Computed values

crystal  symmetry  case  method  remark  result
Ga2AlTe4  P1  -  MVS  -  near-Fermi-level density of states (DOS, window half-width ≈ 0.4 eV) 0.198 states/eV per atom
Cr4ZrSe8  P-3m1  (0001) plane strained biaxially by +2.25%  DFT-r2SCAN  -  near-Fermi-level density of states (DOS, window half-width ≈ 0.4 eV) 0.295 states/eV per atom; spin polarization near the Fermi level 57.83 %; maximum atom-resolved spin moment 2.842 μ_B
filled skutterudite CaFe4Sb12  -  nonmagnetic calculation  DFT-PBEsol  -  near-Fermi-level density of states (DOS, window half-width ≈ 0.4 eV) 0.938 states/eV per atom; ΔE relative to the FM-initialized calculation 23.92 meV per Fe atom
Al9In3N2  P-3m1  -  HISS  -  near-Fermi-level density of states (DOS, window half-width ≈ 0.4 eV) 0.282 states/eV per atom
RhSn4  P3_121  under 0.5 GPa  r2SCAN+D3(BJ)-ATM  -  near-Fermi-level density of states (DOS, window half-width ≈ 0.4 eV) 0.284 states/eV per atom
Nb2V2Pt  P2/m  -  DFT-PBEsol  -  near-Fermi-level density of states (DOS, window half-width ≈ 0.4 eV) 1.132 states/eV per atom
TaNbWMo  Cmmm  -  DFT-PBEsol  -  near-Fermi-level density of states (DOS, window half-width ≈ 0.4 eV) 0.714 states/eV per atom; energy relative to the P4mm ordering 0.692 meV per atom
AlB2-type VB2  P6/mmm  on the lattice of MnB2  SOGGA11  doubtful: it relaxed to a cell whose proportions differ from the given one's by over 8%  near-Fermi-level density of states (DOS, window half-width ≈ 0.4 eV) 0.490 states/eV per atom
MgCr5S8  F-43m  -  PBEsol+SOC  -  near-Fermi-level density of states (DOS, window half-width ≈ 0.4 eV) 0.329 states/eV per atom; maximum atom-resolved spin moment 3.403 μ_B; maximum absolute local orbital moment 0.022 μ_B
SnTeSe  P3m1  -  PBEsol+D3(BJ)  -  near-Fermi-level density of states (DOS, window half-width ≈ 0.4 eV) 0.348 states/eV per atom
Mo4Rh8Co3Ru  Cm  -  DFT-r2SCAN  -  near-Fermi-level density of states (DOS, window half-width ≈ 0.4 eV) 0.629 states/eV per atom; spin polarization near the Fermi level 2.97 %; maximum atom-resolved spin moment 1.701 μ_B
CoRuNi16  C2/m  -  DFT-HSE06  doubtful: the run may have ended in a false, metastable or unconverged electronic or spin state  near-Fermi-level density of states (DOS, window half-width ≈ 0.4 eV) 0.274 states/eV per atom; spin polarization near the Fermi level -24.57 %; maximum atom-resolved spin moment 2.192 μ_B
Ir12Co2Ni  I4/m  -  DFT-r2SCAN  -  near-Fermi-level density of states (DOS, window half-width ≈ 0.4 eV) 0.936 states/eV per atom; spin polarization near the Fermi level -10.43 %; maximum atom-resolved spin moment 1.987 μ_B
Ru2Ag2Co  R3m  ferromagnetic alignment  DFT-PBEsol  -  near-Fermi-level density of states (DOS, window half-width ≈ 0.4 eV) 0.951 states/eV per atom; spin polarization near the Fermi level -18.89 %; maximum atom-resolved spin moment 1.503 μ_B
TaRuP  Pnma  keeping the TaFeP lattice  BEEF-vdW  -  near-Fermi-level density of states (DOS, window half-width ≈ 0.4 eV) 0.286 states/eV per atom
Pt2Ag  Cmmm  -  DFT-PBEsol  doubtful: it relaxed to a cell whose proportions differ from the given one's by over 8%  near-Fermi-level density of states (DOS, window half-width ≈ 0.4 eV) 0.962 states/eV per atom; energy relative to the I4/mmm ordering 20.95 meV per atom